When the aqueous cleavage of the Si-N bond of SiF3-NHSiH3 (a cluster model of silicon nitride) by water (helped by acetic acid) (microsolvated by 3 extra waters, 1 mol/L etchant, associative route) is calculated with LC-ωPBE-D3(BJ)/SMD//B3LYP-D4 (remark: this method missed its lab check; ωB97M-V's Si-N barriers are far below those from measured etch rates), the Gibbs free energy of activation ΔG‡ at 25 °C for the greatest climb from the reactants or any previously reached minimum is 27.4 kJ/mol and the log10 of the per-bond transition state theory rate in s⁻¹ at 25 °C in 1 M etchant is 8.0.

We ran ωB97M-V/SMD//B3LYP-D4 on the aqueous cleavage of the Si-O bond of SiF-O at a corner of the cage Si4O6, whose other corners bear H (a cluster model of SiO2) by F⁻ (3 additional explicit waters, etchant concentration 1 mol/L, associative mechanism, alternative to the lowest-energy path located) (remark: this method missed its lab check) and found that its Gibbs free energy of activation ΔG‡ at 25 °C for the greatest climb from the reactants or any previously reached minimum is 43.4 kJ/mol.

We ran ωB97M-V/C-PCM//B3LYP-D4 on the aqueous cleavage of the Sn-O bond of Sn(CH3)(OH)2-OSn(OH)2CH3 (a cluster model of a tin-oxo resist) by F⁻ (with 3 extra explicit water molecules and 1 M etchant, route where the new group first attaches to the metal) (remark: this method missed its lab check; the metal has fewer neighbors than in many solids, so may react far more easily than its film; the metal may hold too few waters; ωB97M-V's barriers on metals are below measured ones; forms with a further bridge, which can be much lower, were left out) and found that its Gibbs free energy of activation ΔG‡ at 25 °C for the greatest climb from the reactants or any previously reached minimum is 42.2 kJ/mol and its log10 of the per-bond transition state theory rate in s⁻¹ at 25 °C in 1 M etchant is 5.4.

When the aqueous cleavage of the Ti-N bond of Ti(OOH)(OH)2-NHTi(OH)3 (a cluster model of titanium nitride in peroxide) by HO2⁻ (keeping its O-O bond) (with 3 extra explicit water molecules and 1 M etchant, route where the new group first attaches to the metal) is calculated with r²SCAN-D4/SMD//B3LYP-D4 (remark: this method missed its lab check; the metal has fewer neighbors than in many solids, so may react far more easily than its film; the metal may hold too few waters; ωB97M-V's barriers on metals are below measured ones; forms with a further bridge, which can be much lower, were left out), the Gibbs free energy of activation ΔG‡ at 25 °C for the greatest climb from the reactants or any previously reached minimum is 22.7 kJ/mol and the log10 of the per-bond transition state theory rate in s⁻¹ at 25 °C in 1 M etchant is 8.8.

We ran ωB97M-V/C-PCM//B3LYP-D4 on the Si–C bond-breaking reaction of Si(OH)3-CH(SiH3)2 (a cluster modeling SiC or SiCO) with OH⁻ in water (microsolvated by 3 extra waters, 1 mol/L etchant, associative route) (remark: this method missed its lab check) and found that its Gibbs free energy of activation ΔG‡ at 25 °C for the greatest climb from the reactants or any previously reached minimum is 71.1 kJ/mol and its log10 of the per-bond transition state theory rate in s⁻¹ at 25 °C in 1 M etchant is 0.3.

We ran DLPNO-CCSD(T)/CBS//B3LYP-D4 plus ωB97M-V/SMD solvation on the aqueous cleavage of the Si-C bond of Si(OH)3-CH2OH (a cluster model of a low-k film, as made or after a plasma) by HF (3 additional explicit waters, etchant concentration 1 mol/L, associative mechanism, alternative to the lowest-energy path located) (remark: this method missed its lab check) and found that its Gibbs free energy of activation ΔG‡ at 25 °C for the greatest climb from the reactants or any previously reached minimum is 163.7 kJ/mol.

When the aqueous oxidation of the Si-Si bond of SiH(OH)-Si on an edge of a ten-atom cage cut from silicon and capped with H, as on a (100) face (a cluster model of silicon) by peracetic acid (+3 explicit H₂O, c(etchant) = 1 mol/L, stepwise oxidation, alternative to the most favorable path found) is calculated with ωB97M-V/C-PCM//B3LYP-D4 (remark: this method missed its lab check), the Gibbs free energy of activation ΔG‡ at 25 °C for the greatest climb from the reactants or any previously reached minimum is 109.3 kJ/mol.

When the rupture of the Si–N bond of Si(NHSiH3)3-NH2 (a model cluster for silicon nitride) by a water molecule with the aid of the F⁻ anion in aqueous solution (microsolvated by 3 extra waters, 1 mol/L etchant, associative route) is calculated with ωB97M-V/C-PCM//B3LYP-D4 (remark: this method missed its lab check; ωB97M-V's Si-N barriers are far below those from measured etch rates), the Gibbs free energy of activation ΔG‡ at 25 °C for the greatest climb from the reactants or any previously reached minimum is 109.1 kJ/mol and the log10 of the per-bond transition state theory rate in s⁻¹ at 25 °C in 1 M etchant is -6.3.

We ran r²SCAN-D4/SMD//B3LYP-D4 on aqueous In-O scission with the HF/H3O⁺ pair as the etchant (In(OH)F(H2O)-OIn(OH)2(H2O) cluster for In2O3) (reactants plus 3 explicit H2O, preformed etchant complex conc. 1 M, incoming group attaches to the metal first) (remark: this method missed its lab check; the metal has fewer neighbors than in many solids, so may react far more easily than its film; the metal may hold too few waters; ωB97M-V's barriers on metals are below measured ones; forms with a further bridge, which can be much lower, were left out) and found that its Gibbs free energy of activation ΔG‡ at 25 °C for the greatest climb from the reactants or any previously reached minimum is 44.5 kJ/mol and its log10 of the pseudo-first-order Eyring rate constant per bond in s⁻¹ at 25 °C and 1 mol/L preassociated etchant is 5.0.

We ran LC-ωPBE-D3(BJ)/SMD//B3LYP-D4 on the aqueous cleavage of the Si-O bond of Si(OCH3)2(CH2OC(O)(C(CH3)(=CH2)))-OCH3 by acid hydrolysis with H3O⁺ (microsolvated by 3 extra waters, 1 mol/L etchant, associative route) (remark: this method missed its lab check; probably too high, as the hydronium must stay beside the bond) and found that its Gibbs free energy of activation ΔG‡ at 25 °C for the greatest climb from the reactants or any previously reached minimum is 67.0 kJ/mol and its log10 of the per-bond transition state theory rate in s⁻¹ at 25 °C in 1 M etchant is 1.0.

When Si-N bond breaking by HF(aq) in a cluster model of polysilazane or H-rich silicon nitride (SiH2(NH2)-NHSiH3) (extra explicit H2O: 3, etchant: 1 M, path: second alternative to the lowest found, mechanism: associative) is calculated with ωB97M-V/C-PCM//B3LYP-D4 (remark: this method missed its lab check; ωB97M-V's Si-N barriers are far below those from measured etch rates), the Gibbs free energy of activation ΔG‡ at 25 °C for the greatest climb from the reactants or any previously reached minimum is 80.5 kJ/mol.

When Ti-N scission by H2SO4 at an oxidized Ti nitride surface (aqueous, cluster model Ti(OH)3-NHTi(OH)3) (3 further explicit waters, etchant at 1 mol/L, its parts already together, a second alternative to the lowest path found, a path on which the metal first binds the new group) is calculated with r²SCAN-D4/SMD//B3LYP-D4 (remark: this method missed its lab check; the metal has fewer neighbors than in many solids, so may react far more easily than its film; the metal may hold too few waters; ωB97M-V's barriers on metals are below measured ones; forms with a further bridge, which can be much lower, were left out), the Gibbs free energy of activation ΔG‡ at 25 °C for the greatest climb from the reactants or any previously reached minimum is 46.4 kJ/mol.

We ran LC-ωPBE-D3(BJ)/SMD//B3LYP-D4 on aqueous Si–F bond cleavage in Si(OH)3-F by H2O with the assistance of NH3 (microsolvated by 3 extra waters, 1 mol/L etchant, associative route) (remark: this method missed its lab check) and found that its Gibbs free energy of activation ΔG‡ at 25 °C for the greatest climb from the reactants or any previously reached minimum is 39.7 kJ/mol and its log10 of the per-bond transition state theory rate in s⁻¹ at 25 °C in 1 M etchant is 5.8.

When the aqueous cleavage of the Si-O bond of SiF2-O in the ring SiF2O(SiH2O)3 (a cluster model of SiO2) by HF2⁻ (microsolvated by 3 extra waters, 1 mol/L etchant, associative route) is calculated with ωB97M-V/SMD//B3LYP-D4 (remark: this method missed its lab check), the Gibbs free energy of activation ΔG‡ at 25 °C for the greatest climb from the reactants or any previously reached minimum is 24.0 kJ/mol and the log10 of the per-bond transition state theory rate in s⁻¹ at 25 °C in 1 M etchant is 8.6.

We ran DLPNO-CCSD(T)/CBS//B3LYP-D4 plus ωB97M-V/SMD solvation on Si–Si bond scission by HF2⁻ in water for the silicon model cluster SiH2F–SiH3 (3 additional explicit waters, etchant concentration 1 mol/L, associative mechanism, alternative to the lowest-energy path located) (remark: this method missed its lab check; rough, as a constrained structure stands in for a saddle) and found that its Gibbs free energy of activation ΔG‡ at 25 °C for the greatest climb from the reactants or any previously reached minimum is 81.6 kJ/mol.

We ran r²SCAN-D4/SMD//B3LYP-D4 on P–O bond cleavage in PO(OH)2-OPO(OH)2 (a cluster model of phosphosilicate glass) by HF in aqueous solution (microsolvated by 3 extra waters, 1 mol/L etchant, associative route) (remark: this method missed its lab check) and found that its Gibbs free energy of activation ΔG‡ at 25 °C for the greatest climb from the reactants or any previously reached minimum is 84.4 kJ/mol and its log10 of the per-bond transition state theory rate in s⁻¹ at 25 °C in 1 M etchant is -2.0.

When the aqueous cleavage of the Si-N bond of SiH2(NH2)-NHSiH3 (a cluster model of hydrogen-rich nitride or polysilazane) by acid hydrolysis with H3O⁺ (3 further explicit waters, etchant at 1 mol/L, associative path) is calculated with ωB97M-V/SMD//B3LYP-D4 (remark: this method missed its lab check; probably overstates the barrier, as another protonated group would leave first; rough, as its top isn't a saddle; ωB97M-V's Si-N barriers are far below those from measured etch rates), the Gibbs free energy of activation ΔG‡ at 25 °C for the greatest climb from the reactants or any previously reached minimum is 23.2 kJ/mol and the log10 of the per-bond transition state theory rate in s⁻¹ at 25 °C in 1 M etchant is 8.7.

We ran r²SCAN-D4/SMD//B3LYP-D4 on the wet-chemical oxidation of the Ge-Ge bond in a GeHF2-GeH3 cluster representing germanium by aqueous PAA (peracetic acid) (3 additional H2O treated explicitly, etchant at 1 mol dm⁻³, oxidation in one elementary step as an alternative to the lowest route found) (remark: this method missed its lab check; ωB97M-V's barriers for Ge and SiGe are far above those from measured etch rates) and found that its Gibbs free energy of activation ΔG‡ at 25 °C for the greatest climb from the reactants or any previously reached minimum is 56.0 kJ/mol.

We ran DLPNO-CCSD(T)/CBS//B3LYP-D4 plus ωB97M-V/SMD solvation on Si–Si bond scission by HF2⁻ in water for the silicon model cluster Si(SiH3)2(OH)–SiH3 (no further explicit waters, etchant at 1 mol/L, associative path) (remark: this method missed its lab check; with so few waters the separated reactants lie too high, so the etchant seems too reactive) and found that its Gibbs free energy of activation ΔG‡ at 25 °C for the greatest climb from the reactants or any previously reached minimum is 63.6 kJ/mol and its log10 of the per-bond transition state theory rate in s⁻¹ at 25 °C in 1 M etchant is 1.6.

When the aqueous cleavage of the Si-O bond of SiF3-OSi(CH3)3 (a cluster model of a silylated oxide or low-k film) by acid hydrolysis with H3O⁺ (microsolvated by 3 extra waters, 1 mol/L etchant, associative route) is calculated with LC-ωPBE-D3(BJ)/SMD//B3LYP-D4 (remark: this method missed its lab check), the Gibbs free energy of activation ΔG‡ at 25 °C for the greatest climb from the reactants or any previously reached minimum is 77.1 kJ/mol and the log10 of the per-bond transition state theory rate in s⁻¹ at 25 °C in 1 M etchant is -0.7.

When the aqueous reaction of water with the GeO2 model cluster Ge(OH)F2-OGe(OH)3 that breaks the Ge–O bond (in pure water, 3 extra waters treated explicitly, associative pathway other than the most favorable one found) is calculated with PBE0-D3(BJ)/SMD//B3LYP-D4 (remark: this method missed its lab check), the Gibbs free energy of activation ΔG‡ at 25 °C for the greatest climb from the reactants or any previously reached minimum is 32.5 kJ/mol.

When the aqueous cleavage of the Si-O bond of Si(CH2NH2)(OH)2-OSiH3 (a cluster model of a low-k film or a silane's monolayer) by acid hydrolysis with H3O⁺ (microsolvated by 3 extra waters, 1 mol/L etchant, associative route) is calculated with ωB97M-V/SMD//B3LYP-D4 (remark: this method missed its lab check), the Gibbs free energy of activation ΔG‡ at 25 °C for the greatest climb from the reactants or any previously reached minimum is 69.6 kJ/mol and the log10 of the per-bond transition state theory rate in s⁻¹ at 25 °C in 1 M etchant is 0.6.

When the aqueous oxidation of the Ge-Si bond of Ge(OH)3-SiH3 (a cluster model of SiGe) by HO2⁻ (3 further explicit waters, etchant at 1 mol/L, an alternative to the lowest path found, multistep oxidation) is calculated with PBE0-D3(BJ)/SMD//B3LYP-D4 (remark: this method missed its lab check; ωB97M-V's barriers for Ge and SiGe are far above those from measured etch rates), the Gibbs free energy of activation ΔG‡ at 25 °C for the greatest climb from the reactants or any previously reached minimum is 65.2 kJ/mol.

We ran r²SCAN-D4/SMD//B3LYP-D4 on the aqueous cleavage of the Hf-O bond of Hf(OH)3-OAl(OH)2(H2O) (a cluster model of doped or mixed HfO2) by H2O2 (keeping its O-O bond) (3 further explicit waters, etchant at 1 mol/L, a path on which the metal first binds the new group) (remark: this method missed its lab check; the metal has fewer neighbors than in many solids, so may react far more easily than its film; the metal may hold too few waters; ωB97M-V's barriers on metals are below measured ones; forms with a further bridge, which can be much lower, were left out) and found that its Gibbs free energy of activation ΔG‡ at 25 °C for the greatest climb from the reactants or any previously reached minimum is 45.6 kJ/mol and its log10 of the per-bond transition state theory rate in s⁻¹ at 25 °C in 1 M etchant is 4.8.

We ran ωB97M-V/C-PCM//B3LYP-D4 on Ge-Si bond breaking by OH⁻(aq) in SiGe modeled as a GeH2(OH)-SiH3 cluster (microsolvated by 3 extra waters, 1 mol/L etchant, associative route) (remark: this method missed its lab check; ωB97M-V's barriers for Ge and SiGe are far above those from measured etch rates) and found that its Gibbs free energy of activation ΔG‡ at 25 °C for the greatest climb from the reactants or any previously reached minimum is 79.7 kJ/mol and its log10 of the per-bond transition state theory rate in s⁻¹ at 25 °C in 1 M etchant is -1.2.

We ran PBE0-D3(BJ)/SMD//B3LYP-D4 on Si(OH)2F-H oxidation at the Si-H bond (oxidant: AcOOH, solvent: water) (+3 explicit H₂O, c(etchant) = 1 mol/L, stepwise oxidation, alternative to the most favorable path found) (remark: this method missed its lab check) and found that its Gibbs free energy of activation ΔG‡ at 25 °C for the greatest climb from the reactants or any previously reached minimum is 80.6 kJ/mol.

We ran ωB97M-V/SMD//B3LYP-D4 on the aqueous oxidation of the Si-Si bond of SiH2(OH)-Si(GeH3)3 (a cluster model of SiGe) by peracetic acid (stepwise oxidative pathway, 1 M etchant, 3 added explicit waters) (remark: this method missed its lab check) and found that its Gibbs free energy of activation ΔG‡ at 25 °C for the greatest climb from the reactants or any previously reached minimum is 79.7 kJ/mol, its log10 of the per-bond transition state theory rate in s⁻¹ at 25 °C in 1 M etchant is -1.2 and its log10 of the bimolecular Eyring rate constant per bond (L mol⁻¹ s⁻¹, 25 °C, dilute limit) is -1.2.

When the aqueous cleavage of the B-O bond of B(OH)2-OSi(OH)3 (a cluster model of borosilicate glass) by water (helped by acetic acid) (3 further explicit waters, etchant at 1 mol/L, associative path) is calculated with LC-ωPBE-D3(BJ)/SMD//B3LYP-D4 (remark: this method missed its lab check), the Gibbs free energy of activation ΔG‡ at 25 °C for the greatest climb from the reactants or any previously reached minimum is 46.2 kJ/mol and the log10 of the per-bond transition state theory rate in s⁻¹ at 25 °C in 1 M etchant is 4.7.

We ran r²SCAN-D4/SMD//B3LYP-D4 on Si–N bond cleavage by aqueous HF2⁻ in the silicon nitride cluster model SiH(OH)2-NHSiH3 (microsolvated by 3 extra waters, 1 mol/L etchant, associative route) (remark: this method missed its lab check; ωB97M-V's Si-N barriers are far below those from measured etch rates) and found that its Gibbs free energy of activation ΔG‡ at 25 °C for the greatest climb from the reactants or any previously reached minimum is 39.7 kJ/mol and its log10 of the per-bond transition state theory rate in s⁻¹ at 25 °C in 1 M etchant is 5.8.

When the aqueous cleavage of the Si-O bond of Si(OSi(OH)3)2F-OSi(OH)3 (a cluster model of SiO2) by water (in pure water, 3 extra waters treated explicitly, associative pathway other than the most favorable one found) is calculated with PBE0-D3(BJ)/SMD//B3LYP-D4 (remark: this method missed its lab check), the Gibbs free energy of activation ΔG‡ at 25 °C for the greatest climb from the reactants or any previously reached minimum is 77.8 kJ/mol.

When hydrolytic Si–N scission by liquid H2O in a Si(NH2)2F-NH2 cluster representing silicon nitride (in pure water, 3 extra waters treated explicitly, associative pathway other than the most favorable one found) is calculated with r²SCAN-D4/SMD//B3LYP-D4 (remark: this method missed its lab check; ωB97M-V's Si-N barriers are far below those from measured etch rates), the Gibbs free energy of activation ΔG‡ at 25 °C for the greatest climb from the reactants or any previously reached minimum is 44.6 kJ/mol.

We ran PBE0-D3(BJ)/SMD//B3LYP-D4 on the aqueous cleavage of the Si-H bond of Si(NH2)3-H (a cluster model of hydrogen-rich nitride or polysilazane) by water (3 further explicit waters, in pure water, an alternative to the lowest path found, associative path) (remark: this method missed its lab check) and found that its Gibbs free energy of activation ΔG‡ at 25 °C for the greatest climb from the reactants or any previously reached minimum is 95.3 kJ/mol.